| formula | symmetry | method | heat of formation [eV atom⁻¹] |
|---|---|---|---|
| monoclinic Ba2CaCoV2F14 | C2/c | r²SCAN+U | -3.57 |
| monoclinic C9H8N2O | P21 | r²SCAN+rVV10 | -0.10 |
| trigonal PuCu2P2 | P-3m1 | r2SCAN | -0.76 |
| hexagonal Hf6PtAs2 | P-62m | r2SCAN | -0.85 |